Within r2SCAN, orthorhombic AsFO4Sn (space group #62) is found to have an average electron effective mass of 0.38 m_0.

Within r2SCAN, cubic intermetallic ScMgAu2 (space group #225) is found to have a reflectance at a wavelength of 450 nm of 40 %, a reflectance at a wavelength of 550 nm of 50 %, a reflectance at a wavelength of 633 nm of 66 % and a reflectance at a wavelength of 650 nm of 71 %.

Within r2SCAN, FeIr8 (space group I4/mmm) is found to have a d ln M/d ln V of 1.32 and a hydrostatic bulk modulus of 341 GPa.

C6H18CoHgN4S5Sb2 (space group P-1) was studied in r2SCAN+rVV10, where its main component V_zz of the EFG tensor at Co equals -5.33 ×10²¹ V/m², its EFG asymmetry parameter η at the Co site equals 0.29, its magnitude of the Co quadrupole coupling constant equals 54.2 MHz and its highest ν_NQR(Co) equals 11.5 MHz.

orthorhombic intermetallic Sr3Ga8 (space group #71) was studied in r2SCAN, where its ε_2^inter(3 eV) equals 14 and its ε_2^inter(5 eV) equals 6.0.

Within r2SCAN+U, cubic strontium cobalt hafnium oxide Sr2CoHfO6 (space group #225) is found to have a main component V_zz of the EFG tensor at O of 8.85 ×10²¹ V/m², an EFG asymmetry parameter η at the O site of 0.16, a magnitude of the O quadrupole coupling constant of 5.48 MHz and a highest ν_NQR(O) of 1.64 MHz.

orthorhombic barium lanthanum copper telluride BaLaCuTe3 (space group #63) was studied in r2SCAN+rVV10, where its elastic stiffness constant C11 equals 77.3 GPa, its elastic stiffness constant C12 equals 28.9 GPa, its elastic stiffness constant C13 equals 16.4 GPa, its elastic stiffness constant C22 equals 49.6 GPa, its elastic stiffness constant C23 equals 26.0 GPa and its elastic stiffness constant C33 equals 72.6 GPa.

orthorhombic intermetallic LaIrIn (space group #62) was studied in r2SCAN, where its minimum Ir–In interatomic distance equals 2.82 Å and its minimum La–Ir interatomic distance equals 3.05 Å.

Within r2SCAN, tetragonal intermetallic Sr2PtAu3Al4 (space group #115) is found to have an elastic stiffness constant C11 of 137 GPa, an elastic stiffness constant C12 of 41.0 GPa, an elastic stiffness constant C13 of 75.3 GPa, an elastic stiffness constant C33 of 113 GPa, an elastic stiffness constant C44 of 31.3 GPa and an elastic stiffness constant C66 of 19.6 GPa.

Within r2SCAN, tetragonal uranium iridium carbide U2IrC2 (space group #139) is found to have an optical absorption per unit volume of a small spherical particle in water between 400 and 700 nm of 13 μm²/μm³ and an optical absorption per unit volume of a small spherical particle in water between 700 and 1350 nm of 4.2 μm²/μm³.

triclinic C11H20N2O4 (space group #2) was studied in r2SCAN+rVV10, where its pressure coefficient of the band gap dE_g/dP equals 203 meV/GPa, its computed derivative of the band gap with respect to ln V equals -2.98 eV, its computed volume deformation potential of the minimum direct band gap equals -3.27 eV and its hydrostatic bulk modulus equals 14.7 GPa.

Within r2SCAN, tetragonal BCaCu2S4 (space group #121) is found to have an unscreened plasma frequency of 2.35 eV, a v_F,rms of 2.57 ×10⁵ m/s, a product of resistivity and mean free path of 25.7 ×10⁻¹⁶ Ω m², a ħω_p,min of 2.24 eV, a maximum Drude plasma frequency of 2.40 eV and a product of bulk resistivity and mean free path (ρ_0λ) along the optimal axis of 24.5 ×10⁻¹⁶ Ω m².

monoclinic manganese plutonium chloride MnPuCl6 (space group #12) was studied in r2SCAN+U+rVV10 shifted to the HSE06 gap, where its n_∞ equals 2.00, its high-frequency dielectric constant equals 3.98, its n(589 nm) equals 2.22, its Δn (long-wavelength limit) equals 0.289, its birefringence at 589 nm equals 0.817 and its absorption threshold for vertical transitions at α = 1 μm⁻¹ equals 1.97 eV.

Within r2SCAN, monoclinic intermetallic La5Pd2Pt5 (space group #12) is found to have a mean imaginary dielectric constant ε₂ due to interband transitions at wavelengths of 800 to 2500 nm of 30.

Within r2SCAN, cubic intermetallic Nb6PtGa (space group #200) is found to have a nearest-neighbour Nb–Nb distance of 2.55 Å, a minimum Nb–Pt interatomic distance of 2.88 Å and a minimum Nb–Ga interatomic distance of 2.90 Å.

tetragonal palladium tin telluride Pd15Sn4Te (space group #123) was studied in r2SCAN, where its ε_2^inter(0.5 eV) equals 40, its ε_2^inter(0.75 eV) equals 42, its ε_2^inter(1 eV) equals 53, its ε_2^inter(1.25 eV) equals 51, its ε_2^inter(1.5 eV) equals 42 and its ε_2^inter(2 eV) equals 33.